Calculated properties

Calculations on a Ru-on-Cd substitution (Ru_Cd) in cubic ordered Mg0.75Cd0.25Te (P-43m) (ordered alloy, chemical potentials referenced to the elemental phases) with r²SCAN+rVV10 with HSE06 band edges (remark: not checked against measurements) yield a formation energy with Fermi level in mid gap of 3.24 eV and a most stable charge with Fermi level in mid gap of 0.00 e.
Calculations on a Zn atom (bonded to 4 O; 2.80 Å from the defect) at an O vacancy (charge +2; the missing O was bonded to 1 Ga and 3 Zn; nearest metals Ga at 2.2 Å, Zn at 2.7 Å, Zn at 2.8 Å, Zn at 2.8 Å and Zn at 3.1 Å) in a-GaZnO (Ga:Zn = 1:1) with r2SCAN meta-GGA (remark: not checked against measurements; a learned potential made the glass; includes a lasting rearrangement of the glass; without the cell's charged background, about 0.2 eV higher per unit of positive charge; with the core hole its sign may differ) yield an initial-state Zn 1s binding-energy shift (relative to its element's mean in the defect-free film) of 0.07 eV and an initial-state Zn 1s binding-energy shift (relative to the same atom without the defect) of -0.20 eV.
With r²SCAN on HSE06 geometries, we obtain for Ga on As's site next to Zn on Ga's site in zinc-blende GaAs (F-43m) (charge 0, spin 1/2, about Cs symmetry, nucleus: As with 4 Ga at 2.45 to 2.46 Å, 8.03 Å from the atom with the most spin, mean of 2 alike) (remark: probably depends on the cell's size; the isotropic part lacks core polarization; in a test radical the isotropic part was over 25% off the all-electron value) an isotropic ⁷⁵As hyperfine coupling a of 11.2 MHz and an axial ⁷⁵As hyperfine coupling b (A∥ = a + 2b) of 9.00 MHz.
With r²SCAN+rVV10, we obtain for monolayer AgBiP2Se6 in the CuInP2S6 structure (undisplaced configuration, polar-phase lattice constants) (remark: not checked against measurements) an energy relative to the polar form of 1.1 meV per 10-atom cell.
With ωB97M-V//r²SCAN+rVV10, we obtain for the etch reaction 1/2 Y2O3(s) + 3 CH3OH(g) → Y(OCH3)3(g) + 1.5 H2O(g) of bulk solid Y2O3 (Ia-3) (remark: only r2SCAN+rVV10 has a lab check's verdict) an overall reaction energy per atom removed of 2.96 eV.
Calculations on a Si atom (bonded to 3 C at 1.84 to 1.85 Å; 2.2 Å from the defect's centre; 1.2 Å into the 4H-SiC from the interface at the Si face (0001) of 4H-SiC) at an O vacancy with added F (charge 0; spin moment 1 μB; 1.0 Å into the amorphous SiO2 from the interface at the Si face (0001) of 4H-SiC) in a stack of SiO2/4H-SiC stack with (0001) and (000-1) interfaces with PBEsol ΔSCF on HSE06 geometries (remark: atoms' shifts narrowly missed their lab check; one small model of the interface; the frozen core made Si's shifts 12% too large in test molecules) yield an initial-state part of the Si 2p shift (relative to the same atom without the defect) of -0.09 eV and a final-state (screening) part of the Si 2p shift (relative to the same atom without the defect) of -0.55 eV.
With PBEsol on r²SCAN geometries, we obtain for Be substituting for W in amorphous W36Si14N50 (site average) (remark: not checked against measurements; a learned potential made the glass; some hops differ from the host atom's; sites were chosen for an easy hop of the host's atom) a binding energy to a neighbouring W vacancy (positive if they attract) of 0.27 eV.
Calculations on Sb on Se's site in free-standing monolayer 1T-ZrSe2 with HSE06 hybrid DFT (remark: such sites, shapes and spins missed their lab check) yield a net spin moment (charge 0) of 1 μB, a distance from the Sb atom to its nearest neighbour, Zr (charge 0) of 2.95 Å, a Bader charge of the Sb atom (charge 0) of -0.66 e, a net spin moment (charge -1) of 0.0 μB, a distance from the Sb atom to its nearest neighbour, Zr (charge -1) of 2.85 Å and a Bader charge of the Sb atom (charge -1) of -0.95 e.
Calculations on the reaction Zn* + Cl* + H2O(g) → Zn(OH)* + HCl(g) at a top Zn atom (originally bonded to 4 Cl) on δ-ZnCl2(100) (1.82 nm² cell) with ωB97M-V//r²SCAN+rVV10 (remark: not checked against measurements) yield a reaction energy of the ligand's uptake of 0.41 eV.
Calculations on polar orthorhombic (Pca21) ZrO2 with Ti on 12.5% of the cation sites ((111) film, in-plane biaxial strain -2%, a single quasi-random Zr28Ti4O64 configuration, best (lowest) unconstrained path found for reversing P in 32 f.u.) with HSE06 on r²SCAN+rVV10 geometries (remark: not checked against measurements) yield a switching barrier of 22.9 meV per formula unit.
Calculations on a Zn atom (bonded to 4 O; 3.98 Å from the defect) at an O vacancy holding one H (charge -1; as H on metal; the missing O was bonded to 2 Ga and 2 Zn; nearest metals Ga at 1.8 Å, Zn at 2.2 Å, Ga at 2.4 Å, Zn at 3.3 Å and Ga at 3.6 Å) in amorphous oxide with a metal composition of In:Ga:Zn = 1:3:2 with HSE06 on r²SCAN geometries (remark: such values missed their lab check; a learned potential made the glass; metals trap two of the electrons, and in HSE06 such forms are almost never as stable as charge +1) yield a quadrupole coupling C_Q of ⁶⁷Zn of 24.6 MHz.
With rev-vdW-DF2, we obtain for a single Ag_Al defect 2.9 Å beneath the Al-terminated NiAl(100) surface (remark: this method missed its lab check on pure metals; the clean slab may be magnetic) a substitution energy (Ag taken from solid Ag, Al returned to solid Al) of 1.27 eV.
Calculations on the breakup of surface-bound CH3OH into adsorbed CH3 and OH fragments on the (110) face of molybdenum already carrying 12.5 CO per square nanometer (lateral cell area: 1.12 nm²) with harmonic transition-state theory on RPBE//rev-vdW-DF2 yield a log10 of the backward rate constant in s⁻¹ (300 °C, per site at unit coverages) of 1.1 and a log10 of the reaction probability per collision from the gas (300 °C, if the layer doesn't block it) of -26.2.
Calculations on a Tc-on-Si substitution (Tc_Si) in 4H-SiC (4H polytype, charge +1, spin 1, on the quasi-cubic site of Si, about C3v symmetry, nucleus: C with 4 Si at 1.88 to 1.89 Å, 4.81 Å from the atom with the most spin, mean of 3 alike) with HSE06 hybrid DFT yield a principal ¹³C hyperfine value (smallest in size) of 0.73 MHz, a principal ¹³C hyperfine value (middle in size) of 0.76 MHz, a principal ¹³C hyperfine value (largest in size) of 1.83 MHz and a core-polarization part of the isotropic ¹³C hyperfine coupling of -0.19 MHz.
With HSE06 hybrid DFT, we obtain for Sc on Hf's site next to interstitial H in HfO2 (Pca21) (charge -1, spin 1/2, about C1 symmetry, nucleus: Hf with 7 O at 2.05 to 2.30 Å and 1 H at 2.32 Å, 2.32 Å from the atom with the most spin) (remark: hardly checked against measurements for such a metal; this charge is never the stable one; the electron may be partly the host's own; the orbital term is left out, and may be large; the isotropic part lacks core polarization) an isotropic ¹⁷⁷Hf hyperfine coupling a of -9.97 MHz and an axial ¹⁷⁷Hf hyperfine coupling b (A∥ = a + 2b) of 2.99 MHz.
With r²SCAN+rVV10 on r²SCAN geometries, we obtain for an extra Ni atom in amorphous AlN (charge +2, Fermi level at mid-gap, mean over cells' lowest sites) (remark: not checked against measurements; a learned potential made the glass) a solution energy (against bulk Ni) of 2.28 eV and a solution energy (against a free Ni atom) of -2.56 eV.